Computed values

According to HSE06, an O vacancy (charge +1; the missing O was bonded to 3 In and 1 Zn; nearest metals In at 1.9 Å, Zn at 2.2 Å, In at 2.5 Å, In at 2.8 Å and In at 2.9 Å) in low-density amorphous InGaZnO4 (5.53 g/cm³) (remark: not checked against measurements; a learned potential made the glass) has an energy relative to the mean of the two neighbouring charge states (positive if this form is never stable) of 0.57 eV.